Computed values

Q: What does CHGNet 0.3.0 (machine-learned potential) give for SrMnF4 (I4/mcm) (remark: doubtful: the cell is unstable against strain in DFT)?
A: The shear modulus (VRH average) is 13.09 GPa, the Young's modulus (Voigt–Reuss–Hill average) is 36.63 GPa, the elastic tensor component C11 is 89.83 GPa, the elastic tensor component C12 is 41.93 GPa, the elastic tensor component C13 is 45.73 GPa and the elastic tensor component C33 is 99.38 GPa.